trigonal Br6 Ge1 Rb1 Sb1 (P312, No. 149) | HSE06 | computed max. energy gap near E_F 3.411 eV | computed E_LUMO − E_HOMO 3.411 eV
tetragonal Ag1 Au1 Cr2 Pd4 (I4/mmm, No. 139) | PET-OMat-S (machine-learned potential) | bulk modulus B 124 GPa
orthorhombic Ba3 O2 S3 Si1 (Cmm2, No. 35) | DD-r2SCANH | energy at which optical absorption first reaches 10 per micrometre 5.312 eV | reflectivity at 589 nm 10.53 % | real part of the complex refractive index at 589 nm 1.961 | k at 589 nm 0.000 | real part of the complex refractive index at 193 nm 2.470 | k at 193 nm 0.726
tetragonal In1 Pt1 Y2(110) slab (P4/mmm, No. 123), 10.0 Å film | PBEsol | density of states within about 0.2 eV of the Fermi energy 0.677 states/eV per atom